Simulation summary

r2SCAN meta-GGA gives Ba4Zr3MnO12 (space group P4/mmm) a magnetization M of 0.17 μ_B/atom.